r2SCAN meta-GGA predicts that an In atom (with a share of the trapped electrons; neighbours O at 2.10, 2.10, 2.44 and 2.47 Å; nearest metal Ga at 2.66 Å; 1.86 Å from the defect) at an O vacancy (charge 0; the missing O was bonded to 1 In and 2 Ga; nearest metals Ga at 1.6 Å, In at 1.9 Å, Ga at 2.4 Å, Zn at 2.8 Å and In at 3.6 Å) in amorphous multicomponent oxide with In, Ga and Zn cations in a mole ratio of 1:2:1 (remark: a learned potential made the glass) has an increase in s-electron count within the atomic sphere relative to the same atom without the defect of 0.10.